Computed values

Within RPBE, substitutional Mo at the Σ5(210)[001] symmetric tilt grain boundary in fcc Cu (0 K tensile test normal to the GB at fixed cross section, one Mo solute per 0.14 nm² of GB, bicrystal model with 30 sites, 3.6 Å smallest width and 12 Å GB spacing, elongation relative to the clean bicrystal, tension positive) is found to have a normal stress at 0% strain of -2.5 GPa, a normal stress at 3% strain of 2.6 GPa, a normal stress at 6% strain of 6.9 GPa, a normal stress at 9% strain of 10.3 GPa, a normal stress at 12% strain of 12.7 GPa and a normal stress at 15% strain of 14.3 GPa. Mn on a lattice site in Os (P6$_3$/mmc) was studied in PBEsol on r2SCAN geometries (remark: not checked against measurements), where its solution energy of Mn relative to bulk Mn equals -0.16 eV. Substitutional Be on the C site in Si$_2$CN$_4$ (Aea2) was studied in r2SCAN with HSE06 band edges (remark: the host's gap may be too narrow), where its (-1/0) charge transition level above the VBM equals 2.16 eV, its (-1/0) charge transition level below the CBM equals 3.61 eV, its (-2/-1) charge transition level above the VBM equals 3.14 eV and its (-2/-1) charge transition level below the CBM equals 2.63 eV. Within rev-vdW-DF2, the reaction Si3H8* → SiH3SiH2* + SiH3* on Si-terminated PtSi(011) (axes b < a < c) precovered with 15.8 Si per nm² (1.58 nm² of surface per periodic cell) (remark: this method missed its lab check on clean surfaces' barriers; the search may have missed a lower arrangement of the layer; the clean surface was searched harder than the layer) is found to have a change in transition-state energy from the clean surface, with both energies relative to the gas of 0.34 eV.